Computed values

* TbEr2YN4 (P2/m): r²SCAN electron density of states mass 0.57 m_e, effective density of conduction states at 300 K 1.1e+19 per cm³, distance to the next conduction band 0.00 eV, hole mass 0.50 m_e, hole density of states mass 1.1 m_e, effective density of valence states at 300 K 3.1e+19 per cm³
* TbZnSn (P63/mmc): r²SCAN bulk modulus 71 GPa
* HgInUCl6 (#163): r2SCAN+rVV10 formation energy -1.50 eV/atom
* La2MgNi2 (#71): r²SCAN colour CIELAB (L*) 80, colour CIELAB (a*) 1, colour CIELAB (b*) -3, colour CIELAB (C*) 3